First-principles data

r²SCAN with HSE06 band edges predicts that Y(Nb) in ferroelectric LN (R3c, rhombohedral) (in the growth that favours it most, with chemical potentials relative to the elements of -8.67 eV for Y and -7.72 eV for Nb) (remark: not checked against measurements) has a defect formation energy ΔH_D,q (q = 0, E_F = E_V) of 4.25 eV.